First-principles data

compound, symmetry, case, method, result
La-Ag-Al compound LaAg2Al3, P6/mmm, (30-31) slab, r2SCAN meta-GGA, γ_surf 1.18 J/m^2
LiCu2PS4, I-42m, -, r2SCAN meta-GGA, formation energy -0.61 eV per atom
NiNb4S8, P63/mmc, -, r2SCAN+rVV10, net magnetic moment μ 0.13 Bohr magnetons per atom
manganese iron boride (MnFeB3), Cmcm, -, r2SCAN meta-GGA, density 6.04 g/cm3; formation energy ΔE_cp relative to the most competing phases 31 meV per atom; E_coh 5.58 eV per atom; electronic DOS g(E_F) 0.25 per eV per atom
scandium hafnium nitride (ScHf5N5), C2/m, -, r2SCAN meta-GGA, net magnetic moment μ 0.00 Bohr magnetons per atom
chalcopyrite CdSiAs2, -, (101) slab, r2SCAN+rVV10, γ_surf 0.90 J/m^2
Sr2RuNbO6, I4/m, -, r2SCAN meta-GGA, largest atom-resolved magnetic moment 0.63 μB; magnetisation μ_0M 0.09 T; abs(P(E_F)) 100 %; ferromagnetic stabilization energy relative to the lowest competing magnetic order 40 meV per magnetic atom
sodium manganese tin oxide (Na2MnSn3O8), R3m, -, HSE06 hybrid DFT, computed energy band gap 2.52 eV
bismuth tin oxide (Bi12SnO20), I23, (211) slab, r2SCAN meta-GGA, γ_surf 0.55 J/m^2
ordered CdSe0.2S0.8, R3m, -, AMSET (on r2SCAN's bands), electron mobility (μ_e) of the cell's absorber 310.0 cm²/Vs; hole mobility in the cell 32.4 cm²/Vs
BaSrAlSbO6, F-43m, -, "diffusion Monte Carlo on cohesion (with LDA's fixed nodes, against r2SCAN)", cohesive energy correction ΔE_coh from diffusion quantum Monte Carlo -0.07 eV per atom
Sc-Co compound Sc2Co, I4/mcm, (312) slab, r2SCAN meta-GGA, workfunction 2.96 eV